Computed values

r²SCAN run on TiNbAs (No. 129), at the lattice parameters of ScNbAs finished: density of states within about 0.2 eV of the Fermi level = 0.723 states/eV per atom, Drude plasma energy (mean over directions) = 3.607 eV, Drude plasma energy (in the basal plane) = 3.981 eV, Drude plasma energy (along c) = 2.708 eV, resistivity times mean free path, ρλ (mean over directions) = 15.16 10⁻¹⁶ Ω m², resistivity times mean free path, ρλ (in the basal plane) = 13.57 10⁻¹⁶ Ω m²
SCAN+rVV10 run on rock-salt TiN, biaxially strained by -2% in the (111) plane finished: density of states within about 0.2 eV of the Fermi level = 0.387 states/eV per atom, mean Fermi velocity = 7.549 10⁵ m/s, energy relative to the unstrained cell = 12.67 meV/atom, mean in-plane stress, positive in tension = -12.34 GPa